Simulation summary

## ordered Ga0.5Al0.5BN2 [Amm2, no. 38], (001) plane strained biaxially by +0.8%
DFT-PBEsol results
lowest zone-centre optic mode frequency (negative when imaginary): 198.7 cm^-1
lattice thermal conductivity (κxx + κyy + κzz)/3 at 300 K: 65.11 W m-1 K-1
lattice thermal conductivity (κxx + κyy + κzz)/3 at 300 K with one isotope per element: 68.61 W m-1 K-1

## Ga2TeSe [P-6m2]
HSE06+D3 results
lowest zone-centre optic mode frequency (negative when imaginary): 13.27 cm^-1

## SrPbSn2O6 (strontium lead tin oxide) [R3, no. 146]
DFT-r2SCAN results
lowest zone-centre optic mode frequency (negative when imaginary): 92.14 cm^-1
average high-frequency dielectric constant: 4.270
n∞ (orientational average): 2.066
birefringence (ne − no): -0.027

## W2SO5 [P4mm, no. 99], (110) plane strained biaxially by +1.5%
DFT-PBEsol results
remark: doubtful: it relaxed to a cell whose proportions differ from the given one's by over 8%
lowest zone-centre optic mode frequency (negative when imaginary): -105.3 cm^-1

## CuZn2GaTe4 (copper zinc gallium telluride) [I-42m, no. 121], +1.6% biaxial strain in (100), no Poisson relaxation
DFT-HSE06 results
lowest zone-centre optic mode frequency (negative when imaginary): 59.29 cm^-1

## HfV4 [C2/m]
DFT-r2SCAN results
remark: doubtful: it relaxed to a cell whose proportions differ from the given one's by over 8%
lowest zone-centre optic mode frequency (negative when imaginary): 33.37 cm^-1

## MoW2GeC4 [P3m1, no. 156], +1% biaxial strain in (11-20), no Poisson relaxation
DFT-PBEsol results
lowest zone-centre optic mode frequency (negative when imaginary): 50.06 cm^-1

## Ti3Pt2Si (titanium platinum silicide) [P4/mmm, no. 123]
DFT (LDA) results
lowest zone-centre optic mode frequency (negative when imaginary): 69.39 cm^-1

## TiMoP (titanium molybdenum phosphide) [Pmmn, no. 59]
DFT-PBEsol results
lowest zone-centre optic mode frequency (negative when imaginary): 117.8 cm^-1
electron-phonon mass enhancement parameter λ: 0.790
electron mean free path at 300 K: 2.651 nm

## Mo3AlGa2Sb3 (molybdenum aluminum gallium antimonide) [Fmm2, no. 42], -2.4% biaxial strain in (100), no Poisson relaxation
DFT-r2SCAN results
lowest zone-centre optic mode frequency (negative when imaginary): 110.5 cm^-1

## LaSc5O9 (lanthanum scandium oxide) [Cm, no. 8], under uniaxial strain of -2.4% in the [010] direction
DFT-PBEsol results
lowest zone-centre optic mode frequency (negative when imaginary): 98.56 cm^-1
average high-frequency dielectric constant: 5.071
n∞ (orientational average): 2.252

## Li-Lu-Ni-Sn compound LiLuNiSn [F-43m, no. 216], (001) plane strained biaxially by -1%
DFT-r2SCAN results
lowest zone-centre optic mode frequency (negative when imaginary): 145.2 cm^-1

## ordered PtSi0.75Ge0.25 [Pm, no. 6], under uniaxial strain of -1% in the [001] direction
PET-MAD-S 1.6 (machine-learned potential) results
lowest zone-centre optic mode frequency (negative when imaginary): -29.75 cm^-1

## 2H-CuScO2, under an applied pressure of 2.5 GPa
DFT-PBEsol results
lowest zone-centre optic mode frequency (negative when imaginary): 48.19 cm^-1
lattice thermal conductivity (κxx + κyy + κzz)/3 at 300 K: 15.28 W m-1 K-1
κL (⊥ c, 300 K): 14.01 W m-1 K-1
κL,c(300 K): 17.82 W m-1 K-1
lattice thermal conductivity (κxx + κyy + κzz)/3 at 300 K with one isotope per element: 15.47 W m-1 K-1

## BiCuMgK3O6 [C2, no. 5]
DFT-HSE06 results
lowest zone-centre optic mode frequency (negative when imaginary): -58.36 cm^-1

## AgRb5O2Te [P4/mmm, no. 123]
DFT-r2SCAN results
lowest zone-centre optic mode frequency (negative when imaginary): 45.23 cm^-1

## MnK2Cl4Br2 [I4/mmm, no. 139], +2.4% biaxial strain in (001), no Poisson relaxation
MACE-MPA-0 (machine-learned potential) results
lowest zone-centre optic mode frequency (negative when imaginary): -32.27 cm^-1

## B2Al4AsSb5 [P3m1, no. 156]
PET-OMat-S (machine-learned potential) results
lowest zone-centre optic mode frequency (negative when imaginary): 32.59 cm^-1

## LaAl2Si2 [P-3m1], +1% biaxial strain in the (0001) plane
DFT-r2SCAN results
lowest zone-centre optic mode frequency (negative when imaginary): 133.1 cm^-1

## YSc2AlN4 (yttrium scandium aluminum nitride) [R-3m, no. 166], under an applied pressure of 3 GPa
DFT-PBEsol results
lowest zone-centre optic mode frequency (negative when imaginary): 142.4 cm^-1

## Al3InPAsSb2 [Amm2], on the lattice of Al3GaPAsSb2
DFT-PBEsol results
lowest zone-centre optic mode frequency (negative when imaginary): 40.22 cm^-1

## CaBi2SnO6 (calcium bismuth tin oxide) [R3, no. 146]
DFT-HSE06 results
lowest zone-centre optic mode frequency (negative when imaginary): 77.05 cm^-1

## BNbO4 [F-43m, no. 216], (001) plane strained biaxially by -1%
DFT-r2SCAN results
lowest zone-centre optic mode frequency (negative when imaginary): -65.08 cm^-1
average high-frequency dielectric constant: 2.697
n∞ (orientational average): 1.642
birefringence (ne − no): 0.017

## ordered Cd0.75Hg0.25Se0.25Te0.75 [R3m, no. 160]
HISS results
lowest zone-centre optic mode frequency (negative when imaginary): 23.28 cm^-1